Crystal & Method & Density [g/cm³] & Number density [atoms/nm³] & Mean coordination \\
\hline
amorphous As$_{19}$Ge$_7$Sb$_7$Se$_{67}$ & a learned potential & 4.357 & 32.49 & 2.435 \\